Computed values

formula & system & expt. & functional & theoretical smallest direct gap [eV] \\
\hline
α-Ga2O3(0001) surface & 9.0 Å slab & bulk Ga2O3 (α (corundum), R-3c): smallest direct gap 5.3 eV & r2SCAN & 3.681 \\